DFT-PBEsol predicts that ordered Mg0.75Zn0.25Se0.25S0.75 (Amm2) has a mass density of 3.678 g/cc, a mean distance to the closest neighbouring atom of 2.561 Å, a lattice parameter along the a axis of 3.696 Å, a b of 7.388 Å, a c lattice constant of 10.36 Å and an average bond length from S to its 6 closest atoms of 2.594 Å.
DFT-PBEsol gives Hf3VSi4Ge4 (C222) a mass density of 8.720 g/cc, a mean distance to the closest neighbouring atom of 2.604 Å, a lattice parameter along the a axis of 8.533 Å, a b of 8.833 Å, a c lattice constant of 4.999 Å and an average bond length from V to its 10 closest atoms of 2.733 Å.
DFT-PBEsol predicts that calcium magnesium fluoride (Ca3MgF8) (Pm-3m) has a mass density of 3.293 g/cc, a mean distance to the closest neighbouring atom of 2.247 Å, a lattice parameter along the a axis of 5.308 Å, an average bond length from Ca to its 8 closest atoms of 2.325 Å and an average bond length from Mg to its 8 closest atoms of 2.221 Å.
PBE+D3(BJ) gives ZrBr4 (P2/c) a mass density of 4.221 g/cc, a mean distance to the closest neighbouring atom of 2.553 Å, a lattice parameter along the a axis of 6.682 Å, a b of 7.806 Å, a c lattice constant of 6.534 Å and a lattice parameter β (conventional cell) of 108.5 deg. When ZrBr4 (Pa-3) is measured, the density is 3.98 g/cm³.
DFT-PBEsol gives ordered AlP0.5As0.25Sb0.25 (Pmm2) a mass density of 3.310 g/cc, a mean distance to the closest neighbouring atom of 2.433 Å, a lattice parameter along the a axis of 4.022 Å, a b of 8.054 Å, a c lattice constant of 5.677 Å and an average bond length from Al to its 4 closest atoms of 2.466 Å.
DFT-PBE predicts that MoSi3C4 (P-43m) (remark: not the ground state) has a mass density of 4.151 g/cc, a mean distance to the closest neighbouring atom of 1.937 Å, a lattice parameter along the a axis of 4.503 Å, an average bond length from Si to its 4 closest atoms of 1.923 Å and an average bond length from Mo to its 4 closest atoms of 2.036 Å.
DFT-PBEsol gives xenotime YPO4 (I41/amd) a mass density of 4.292 g/cc, a mean distance to the closest neighbouring atom of 1.673 Å, a lattice parameter along the a axis of 6.883 Å, a c lattice constant of 6.006 Å and an average bond length from Y to its 8 closest atoms of 2.332 Å. Measurements on it find a density of 4.307 g/cm³ (xenotime, 298 K) and a = 6.885, c = 5.982 Å.
DFT-PBEsol gives ordered K0.5Na1.5BaSnO4 (P1) a mass density of 4.853 g/cc, a mean distance to the closest neighbouring atom of 2.231 Å, a lattice parameter along the a axis of 6.020 Å, a b of 6.792 Å, a c lattice constant of 7.379 Å and an average bond length from K to its 5 closest atoms of 2.608 Å.